Computed values

Ca3Cu2O4Br2 (I4/mmm) by r²SCAN+rVV10 shifted to the HSE06 gap => refractive index at 589 nm (E ⊥ c) 2.43, nc(589 nm) 1.92
triclinic C12H13NO4 (P-1) by r²SCAN+rVV10 shifted to the HSE06 gap => refractive index at 589 nm in a direction 51° from the a axis 1.51, refractive index at 589 nm for light polarized at 36° to b 1.88, refractive index at 589 nm in a direction 39° from the a axis 2.17